Calculated properties

crystal, case, method, remark, result
adsorbate-free Ru (0001) facet, "C atom (in C5H7CuO2; bonded to 3 H and C; C-C 1.51 Å) of the adsorbed product of the step Cu(acac)2 → Cu(acac)* + acac*, coverage 0.99 per nm²", PBEsol ΔSCF on r2SCAN+rVV10 geometries, "its lab check passed, but had no case like this; the product may have lower forms", "C 1s binding energy (referenced to the Fermi level, calibrated to one measured line) 284.78 eV"
a-Al2O3 (7.2 OH/nm²), "C atom (bonded to 3 H and Si; C-Si 1.84 Å) of intact adsorbed SiMe2(NMe2)2, coverage 0.90 per nm²", r2SCAN ΔSCF on r2SCAN+rVV10 geometries, "its lab check passed, but had no case like this; one small patch, and a learned potential made the glass; the surface is metastable, as it has a lower form", "C 1s binding energy (referenced to the vacuum level of the adsorbate-free surface, calibrated to one measured line) 289.65 eV"
"dehydrated a-SiO2 (strained, exposed Si sites, 1.4 free OH nm⁻²)", "C atom (in C4H10N; bonded to 2 H, N and C; one of 2 alike) of reacted SiH2(NEt2)2 (split into C4H12NSi (on O) and C4H10N (on Si)), coverage 0.69 per nm²", HSE06 ΔSCF on r2SCAN+rVV10 geometries, "its lab check passed, but had no case like this; one small patch, and a learned potential made the glass; the surface is metastable, as it has a lower form; other products may be lower", "C 1s binding energy (referenced to the vacuum level of the adsorbate-free surface, calibrated to one measured line) 291.25 eV"
Mo(110) with half a monolayer of O adsorbed at three-fold hollows in a (2×1) pattern, "C atom (in C2H5; bonded to 3 H and C) of reacted ZnEt2 (split into C2H5Zn (on Mo) and C2H5 (on Mo)), coverage 0.89 per nm²", PBEsol ΔSCF on r2SCAN+rVV10 geometries, "its lab check passed, but had no case like this; other products may be lower", "C 1s binding energy (referenced to the Fermi level, calibrated to one measured line) 284.12 eV"
amorphous HfO2 with 6.7 OH per nm², "C atom (bonded to 2 H, N and C) of intact adsorbed BuNH2, coverage 0.84 per nm²", PBEsol ΔSCF on r2SCAN+rVV10 geometries, "its lab check passed, but had no case like this; one small patch, and a learned potential made the glass", "C 1s binding energy (referenced to the vacuum level of the adsorbate-free surface, calibrated to one measured line) 290.58 eV"
"bare Si(100), with buckled dimers (p(2×2))", "C atom (bonded to 2 H and O, and to Si of the surface) of intact adsorbed HCHO, coverage 0.85 per nm²", r2SCAN ΔSCF on r2SCAN+rVV10 geometries, -, "C 1s binding energy (referenced to the vacuum level of the adsorbate-free surface, calibrated to one measured line) 290.17 eV"